## Ti₃Cu₄Ge₄ (Immm)
r2SCAN meta-GGA results
average volume of titanium atoms by Bader partitioning: 11.3 Å3
average volume of copper atoms by Bader partitioning: 12.9 Å3
average volume of germanium atoms by Bader partitioning: 18.5 Å3

## Ta5V5Ge6 (Amm2)
r2SCAN meta-GGA results
average volume of tantalum atoms by Bader partitioning: 16.1 Å3
average volume of vanadium atoms by Bader partitioning: 10.8 Å3
average volume of germanium atoms by Bader partitioning: 17.9 Å3

## UBe₁₃ (Fm3̄c)
r2SCAN meta-GGA results
average volume of uranium atoms by Bader partitioning: 20.7 Å3
average volume of beryllium atoms by Bader partitioning: 8.7 Å3

## KBa₄Sb₃O₁₂ (Im3̄m)
r2SCAN meta-GGA results
average volume of potassium atoms by Bader partitioning: 13.7 Å3
average volume of barium atoms by Bader partitioning: 23.1 Å3
average volume of antimony atoms by Bader partitioning: 9.3 Å3
average volume of oxygen atoms by Bader partitioning: 13.9 Å3

## BaIrAuGa2 (P4/mmm)
r2SCAN meta-GGA results
average volume of barium atoms by Bader partitioning: 27.2 Å3
average volume of iridium atoms by Bader partitioning: 24.0 Å3
average volume of gold atoms by Bader partitioning: 28.8 Å3
average volume of gallium atoms by Bader partitioning: 20.8 Å3

## Fr₂LiCeCl₆ (Fm3̄m)
r2SCAN+U results
average volume of francium atoms by Bader partitioning: 42.4 Å3
average volume of lithium atoms by Bader partitioning: 3.9 Å3
average volume of cerium atoms by Bader partitioning: 19.6 Å3
average volume of chlorine atoms by Bader partitioning: 33.7 Å3

## Tl₂MnSiSe₄ (I4̄2m)
r2SCAN+rVV10 results
average volume of thallium atoms by Bader partitioning: 27.1 Å3
average volume of manganese atoms by Bader partitioning: 15.1 Å3
average volume of silicon atoms by Bader partitioning: 8.6 Å3
average volume of selenium atoms by Bader partitioning: 32.4 Å3

## AcCrOSe₂ (C2/m)
r2SCAN meta-GGA results
average volume of chromium atoms by Bader partitioning: 10.7 Å3
average volume of actinium atoms by Bader partitioning: 22.1 Å3
average volume of oxygen atoms by Bader partitioning: 13.1 Å3
average volume of selenium atoms by Bader partitioning: 27.8 Å3

## Sc₄Ag₃Ga (R3̄m)
r2SCAN meta-GGA results
average volume of scandium atoms by Bader partitioning: 12.1 Å3
average volume of silver atoms by Bader partitioning: 27.2 Å3
average volume of gallium atoms by Bader partitioning: 27.3 Å3

## Rb2Ag2ThTe4 (C2/m)
r2SCAN+rVV10 results
average volume of rubidium atoms by Bader partitioning: 29.1 Å3
average volume of silver atoms by Bader partitioning: 22.4 Å3
average volume of thorium atoms by Bader partitioning: 23.7 Å3
average volume of tellurium atoms by Bader partitioning: 44.4 Å3

## EuAsO₂I (P2₁/m)
r2SCAN meta-GGA results
average volume of europium atoms by Bader partitioning: 20.1 Å3
average volume of arsenic atoms by Bader partitioning: 16.0 Å3
average volume of oxygen atoms by Bader partitioning: 14.3 Å3
average volume of iodine atoms by Bader partitioning: 46.4 Å3

## Ni₂Pd₄Pt₃ (C2/m)
r2SCAN meta-GGA results
average volume of nickel atoms by Bader partitioning: 10.4 Å3
average volume of palladium atoms by Bader partitioning: 14.5 Å3
average volume of platinum atoms by Bader partitioning: 16.8 Å3

## La₂Ni₈Sb (Amm2)
r2SCAN meta-GGA results
average volume of lanthanum atoms by Bader partitioning: 20.1 Å3
average volume of nickel atoms by Bader partitioning: 13.9 Å3
average volume of antimony atoms by Bader partitioning: 21.8 Å3

## Cr2RuC (R3m)
r2SCAN meta-GGA results
average volume of chromium atoms by Bader partitioning: 8.8 Å3
average volume of ruthenium atoms by Bader partitioning: 16.3 Å3
average volume of carbon atoms by Bader partitioning: 8.9 Å3

## Ca4Ni2RuC5 (C2/m)
r2SCAN meta-GGA results
average volume of calcium atoms by Bader partitioning: 13.9 Å3
average volume of nickel atoms by Bader partitioning: 18.1 Å3
average volume of ruthenium atoms by Bader partitioning: 25.7 Å3
average volume of carbon atoms by Bader partitioning: 15.0 Å3

## Y4MnOSe6 (P63mc)
r2SCAN meta-GGA results
average volume of yttrium atoms by Bader partitioning: 14.7 Å3
average volume of manganese atoms by Bader partitioning: 12.2 Å3
average volume of oxygen atoms by Bader partitioning: 13.8 Å3
average volume of selenium atoms by Bader partitioning: 29.5 Å3

## Rh₂VAl (I4/mmm)
r2SCAN meta-GGA results
average volume of rhodium atoms by Bader partitioning: 19.4 Å3
average volume of vanadium atoms by Bader partitioning: 9.5 Å3
average volume of aluminum atoms by Bader partitioning: 5.9 Å3

## AgTi₃S₆ (R3̄)
r2SCAN meta-GGA results
average volume of silver atoms by Bader partitioning: 18.1 Å3
average volume of titanium atoms by Bader partitioning: 8.9 Å3
average volume of sulfur atoms by Bader partitioning: 25.2 Å3

## Hf₆ZnSb₂ (P6̄2m)
r2SCAN meta-GGA results
average volume of hafnium atoms by Bader partitioning: 18.2 Å3
average volume of zinc atoms by Bader partitioning: 20.2 Å3
average volume of antimony atoms by Bader partitioning: 29.8 Å3

## CaLa₆Mg₂ (C2/m)
r2SCAN meta-GGA results
average volume of calcium atoms by Bader partitioning: 19.0 Å3
average volume of lanthanum atoms by Bader partitioning: 38.4 Å3
average volume of magnesium atoms by Bader partitioning: 35.2 Å3

## CaAcZnGa (F4̄3m)
r2SCAN meta-GGA results
average volume of calcium atoms by Bader partitioning: 15.6 Å3
average volume of actinium atoms by Bader partitioning: 29.2 Å3
average volume of zinc atoms by Bader partitioning: 30.1 Å3
average volume of gallium atoms by Bader partitioning: 35.5 Å3

## Mg5Pt2 (Ibam)
r2SCAN meta-GGA results
average volume of magnesium atoms by Bader partitioning: 6.7 Å3
average volume of platinum atoms by Bader partitioning: 46.9 Å3

## BaCuP (P-6m2)
r2SCAN meta-GGA results
average volume of barium atoms by Bader partitioning: 26.0 Å3
average volume of copper atoms by Bader partitioning: 17.2 Å3
average volume of phosphorus atoms by Bader partitioning: 26.5 Å3

## VRuPt2 (P4/mmm)
r2SCAN meta-GGA results
average volume of vanadium atoms by Bader partitioning: 9.1 Å3
average volume of ruthenium atoms by Bader partitioning: 14.5 Å3
average volume of platinum atoms by Bader partitioning: 16.7 Å3